First-principles data

NiSi2/CdZnTe2(001) contact | r2SCAN | areal energy density of the interface: 0.950 J m-2
Ba2NF(0001)/YF3(101) interface | r2SCAN+rVV10 with HSE06 band edges | Ev(film) - Ev(substrate): 6.75 eV | Ec(film) - Ec(substrate): -1.72 eV
In0.0625Ga0.9375Sb/In0.1875Al0.0625Ga0.75Sb on GaSb(001) | HSE06+SOC | Ec(second layer) - Ec(first layer): 0.0325 eV | Ev(first layer) - Ev(second layer): -0.0175 eV | theoretical band gap of the first layer: 0.499 eV | theoretical band gap of the second layer: 0.514 eV
LiH(100)/Si(111) interface, fit 2 | r2SCAN+rVV10 | shortest nearest-neighbour distance across the interface: 1.56 Å
As(0001)/SrF2(111) | r2SCAN+rVV10 with HSE06 band edges (remark: this method failed a lab check: a barrier's change between two metals on one substrate) | electron Schottky barrier: 3.90 eV | hole Schottky barrier: 5.17 eV
YGe/Si(111) contact | r2SCAN | areal energy density of the interface: 0.660 J m-2
Cu2GeS3(010)/BaSnO3(110) interface | r2SCAN+rVV10 with HSE06 band edges | Ev(film) - Ev(substrate): 2.32 eV | Ec(film) - Ec(substrate): 0.967 eV
Mn5Ge3 (manganese germanide) in P63/mcm | r2SCAN | E_f: -0.2 eV per atom
GaAs1−xPx (x = 0.0625)–AlAs heterointerface on a (001) GaAs substrate | HSE06+SOC | Ec(second layer) - Ec(first layer): 0.0507 eV | Ev(first layer) - Ev(second layer): 0.566 eV | theoretical band gap of the first layer: 1.35 eV | theoretical band gap of the second layer: 1.97 eV
monolayer ZrS3 supported on Fe(110) | r2SCAN+rVV10 (remark: the sheet didn't stay whole) | unrelaxed work of separation W_sep: 3.09 J m-2 | interfacial spacing: 1.94 Å | work function Φ of the contact: 5.01 eV | shift of the vacuum level caused by the 2D overlayer: -0.182 eV
Ag(100)/Pr2O2S(0001) interface | r2SCAN+rVV10 | shortest nearest-neighbour distance across the interface: 2.40 Å | dipole potential step across the interface: 0.920 eV
MnIr(112)/GdGaO3(100) interface | r2SCAN+rVV10 (remark: this method failed a lab check: work of separation) | work per unit area to separate the interface into two free surfaces: 2.16 J m-2
F-43m CdTe(110) on I-42d CuInS2(110) | r2SCAN+rVV10 | work per unit area to separate the interface into two free surfaces: 0.404 J m-2 | shortest nearest-neighbour distance across the interface: 2.59 Å | dipole potential step across the interface: -0.515 eV
2D heterostructure BN/MoSe2 | r2SCAN+rVV10 with HSE06 band edges (remark: this method failed a lab check: barrier for holes) | Ev(bottom layer) - Ev(top layer): 1.10 eV
TaS3(10-1)/Pt(110) interface | r2SCAN+rVV10 | work per unit area to separate the interface into two free surfaces: 1.41 J m-2 | shortest nearest-neighbour distance across the interface: 2.13 Å | contact potential difference Φ(film) − Φ(substrate): -0.539 eV
AlGaN2(010) [wurtzite (10-10)]/YVO4(110) interface | r2SCAN+rVV10 | work per unit area to separate the interface into two free surfaces: 1.31 J m-2 | shortest nearest-neighbour distance across the interface: 1.90 Å | dipole potential step across the interface: 0.339 eV
HfTi3 in P63/mmc | r2SCAN+rVV10 | interfacial adhesion work W_adh with Zn(0001) at the r²SCAN+rVV10 level: 3.11 J m-2 | γ_int with Zn(0001) (r²SCAN+rVV10): -0.19 J m-2 | r2SCAN+rVV10 wetting ratio with Zn(0001): 2.61
Si1−xGex (x = 0.65625)–Si0.46875Ge0.40625Sn0.125 heterointerface on a (110) Ge0.9375Sn0.0625 substrate | HSE06+SOC | Ec(second layer) - Ec(first layer): 0.0778 eV | Ev(first layer) - Ev(second layer): 0.0115 eV | theoretical band gap of the first layer: 0.714 eV | theoretical band gap of the second layer: 0.803 eV
CoAl(110)/cubic La2O3(110) interface | r2SCAN+rVV10 | shortest nearest-neighbour distance across the interface: 1.85 Å | dipole potential step across the interface: 3.14 eV
Rh(100)/monoclinic Ga2O3(100) | r2SCAN+rVV10 with HSE06 band edges (remark: this method failed a lab check: a barrier's change between two metals on one substrate) | electron Schottky barrier: 0.641 eV | hole Schottky barrier: 3.53 eV
V2AlC(0001)/KBr(100) | r2SCAN+rVV10 with HSE06 band edges (remark: this method failed a lab check: a barrier's change between two metals on one substrate) | electron Schottky barrier: 0.543 eV | hole Schottky barrier: 4.97 eV
NiSb2(101)/tetragonal GeO2(100) interface | r2SCAN+rVV10 (remark: this method failed a lab check: work of separation) | work per unit area to separate the interface into two free surfaces: 0.328 J m-2
Si(111)/hexagonal BN(0001) interface | r2SCAN+rVV10 with HSE06 band edges | Ev(film) - Ev(substrate): 1.55 eV | Ec(film) - Ec(substrate): -2.85 eV
Pd20Te7(11-20)/Hf(10-10) interface | r2SCAN+rVV10 | work per unit area to separate the interface into two free surfaces: 4.21 J m-2 | shortest nearest-neighbour distance across the interface: 2.54 Å | contact potential difference Φ(film) − Φ(substrate): 0.915 eV